Calculated properties

[r²SCAN] ScTaCdAs in Pmmn, #59, on the lattice of ScTaZnAs: D(E) averaged from about 0.2 eV below to about 0.2 eV above EF = 0.483 states/eV per atom
[GGA-PBEsol] Ta₃WC₄ in C2/m, #12, +1.5% biaxial strain in the (001) plane: D(E) averaged from about 0.2 eV below to about 0.2 eV above EF = 0.360 states/eV per atom